Calculated properties

* hydroxylated α-cristobalite SiO2(101) (single silanols, 4.9 OH/nm²), band of the symmetric Hf-O stretch of O bonded to C and Hf (one mode per cell) at the reacting site after the step O-Hf(OMe)3* → O-HfH(OMe)2* + H2C=O (earlier: Hf(OMe)4 monomer binds at O-H and loses OMe as MeOH), in-plane cell area of 1.6 nm²: PBEsol (remark: another conformer than in r2SCAN+rVV10; the product may have lower forms) average bond length for the stretching mode 1.977 Å